First-principles data

W (110), bare, reaction Hf(NMe2)4 → Hf(NMe2)3* + NMe2* (Hf(NMe2)4 = tetrakis(dimethylamido)hafnium) at a full inhibitor layer of 1,3-dimethylimidazol-2-ylidene (bound by IMe → C5H7N2* + ½ H2; 3.4 per nm²), 1.48 nm² cell, gas at 10 Pa by transition-state theory on r²SCAN+rVV10 (remark: not checked against measurements; with estimated vibrations) => log10 A (s⁻¹), reaction from the adsorbed state, 250 °C 8.2, log10[k(250 °C)/s⁻¹] for the adsorbed precursor state reacting -17.3
non-crystalline SiO2 with 4.1 surface OH groups per square nanometer, reaction O-H* + Ru(EtCp)2 → O-Ru(EtCp)* + EtCpH (Ru(EtCp)2 = bis(ethylcyclopentadienyl)ruthenium) at a full inhibitor layer of hexamethyldisilazane (bound by SiMe3(NHSiMe3) + H* → SiC3H9* + SiC3H11N; 2.8 per nm²), 1.45 nm² cell, gas at 10 Pa by transition-state theory on r²SCAN+rVV10 (remark: not checked against measurements; from a constrained structure, not a true saddle; one patch of a glass that a learned potential made; the slab has a lower form; with estimated vibrations) => log10 A (s⁻¹), reaction from the adsorbed state, 250 °C 11.1, log10[k(250 °C)/s⁻¹] for the adsorbed precursor state reacting -42.2
Ru (0001), bare, reaction Ru(C6H6)(chd) → Ru(chd)* + C6H6* (Ru(C6H6)(chd) = (benzene)(1,3-cyclohexadiene)ruthenium) at a full inhibitor layer of aniline (bound by aniline → C6H6N* + ½ H2; 1.9 per nm²), 1.57 nm² cell, gas at 10 Pa by transition-state theory on r²SCAN+rVV10 (remark: not checked against measurements; from a constrained structure, not a true saddle; the inhibitors move aside, over an unknown barrier; the top may be a constrained point on the way into the layer; with estimated vibrations) => log10 A (s⁻¹), reaction from the adsorbed state, 250 °C 12.9, log10[k(250 °C)/s⁻¹] for the adsorbed precursor state reacting 1.7
a-Si3N4 slab terminated by NH2 (4.3 nm⁻²) and NH (4.3 nm⁻²), reaction [C2H3O2]* + Hf(NMe2)4 → NMe2* + [C2H3O2]Hf(NMe2)3 (Hf(NMe2)4 = tetrakis(dimethylamido)hafnium) at a full inhibitor layer of acetic acid (bound by AcOH + NH2* → C2H3O2* + NH3; 4.3 per nm²), 1.16 nm² cell, gas at 10 Pa by transition-state theory on r²SCAN+rVV10 (remark: not checked against measurements; an unconfirmed saddle; its edge-sharing tetrahedra may be unusually reactive; one patch of a glass that a learned potential made; the slab has a lower form; with estimated vibrations) => log10 A (s⁻¹), reaction from the adsorbed state, 250 °C 9.1, log10[k(250 °C)/s⁻¹] for the adsorbed precursor state reacting -7.0
non-crystalline Al2O3 with 7.2 surface OH groups per square nanometer, reaction CoCp(CO)2 → Co(CO)2* + C5H5* (CoCp(CO)2 = dicarbonyl(cyclopentadienyl)cobalt), 1.11 nm² cell, gas at 10 Pa by transition-state theory on r²SCAN+rVV10 (remark: this method missed its lab check on sticking probabilities; a higher saddle may lie on the way; includes a surface proton's move; one patch of a glass that a learned potential made; other bonds change too; the saddle covers only part of the step; the slab has a lower form; with estimated vibrations) => log10 A (s⁻¹), reaction from the adsorbed state, 250 °C 12.9, log10[k(250 °C)/s⁻¹] for the adsorbed precursor state reacting -7.6
non-crystalline HfO2 with 6.7 surface OH groups per square nanometer, reaction Hf(NMe2)4 → HfC8H24N4(H)* (in which the surface's O-H bond parts, with what it took from the surface in brackets; Hf(NMe2)4 = tetrakis(dimethylamido)hafnium) at a full inhibitor layer of trimethoxy(propyl)silane (bound by Si(nPr)(OMe)3 + H* → SiC5H13O2* + CH4O; 2.5 per nm²), less one molecule per cell,, 1.19 nm² cell, gas at 10 Pa by transition-state theory on r²SCAN+rVV10 (remark: not checked against measurements; one patch of a glass that a learned potential made; with estimated vibrations) => log10 A (s⁻¹), reaction from the adsorbed state, 250 °C 9.9, log10[k(250 °C)/s⁻¹] for the adsorbed precursor state reacting 6.1
clean TiN(100), reaction [C3H7Cl2Si]* + MoCl5 → Cl* + [C3H7Cl2Si]MoCl4* at a full inhibitor layer of trichloro(propyl)silane (bound by Si(nPr)Cl3 → SiC3H7Cl2* + Cl*; 1.7 per nm²), 1.78 nm² cell, gas at 10 Pa by transition-state theory on r²SCAN+rVV10 (remark: not checked against measurements; from a constrained structure, not a true saddle; the top lies beyond the product, and no barrier on the way was located; with estimated vibrations) => log10 A (s⁻¹), reaction from the adsorbed state, 400 °C 13.2, log10 of the site-normalized forward reaction rate in s⁻¹ at 400 °C, treating the reaction as irreversible 4.1